PBE0 run on rock-salt NaCl (Fm-3m) finished: calculated minimum direct band gap = 7.079 eV; vs lab value: band gap = 8.8 eV (cubic)